Computed values

Formula	Space group	Method	Remark	Formation energy per atom [eV atom⁻¹]
ZrNa₂Rb₂S₃Se	P1, no. 1	DFT-r2SCAN	-	-1.54
CdBeSSe	Pmc2₁, no. 26	DFT-r2SCAN	-	-0.90
Ag₄PdY	F-43m, no. 216	DFT-PBEsol	-	-0.24
InKS₃	Cmc2₁, no. 36	DFT (LDA)	-	-0.57
TiAg2In	P2/m	DFT-HSE06	-	0.04
InTiY₂N	P4/mmm, no. 123	DFT-HSE06	doubtful: it includes the strain energy of another functional's geometry	-1.08
Bi₂SnIn₂	C2/m, no. 12	rev-vdW-DF2	-	0.05
AgMg₂BaSi	I4mm, no. 107	WC	-	-0.36
NiMoTi₂	P4/mmm, no. 123	DFT-r2SCAN	-	-0.27
Al₂FeY	Cmcm, no. 63	DFT-r2SCAN	-	-0.34
InZn₂Hf₃	P4/mmm, no. 123	DFT-r2SCAN	-	-0.21
CdSc2InN	P4/mmm	DFT-PBEsol	-	-0.75